Simulation summary

crystal  space group  case  functional  largest screened d-shell local moment in the paramagnetic phase [μ_B]  largest equal-time local magnetic moment of any d shell [μ_B]
Fe4 Pd1 Pt1  F-43m  point defect Au(Fe), 1 in 16  PBEsol+DMFT  2.188  2.552
Al1 Fe1 Mn1 Nb1  F-43m  point defect Al(Nb)[0], 32-atom cell  PBEsol+DMFT  1.459  2.292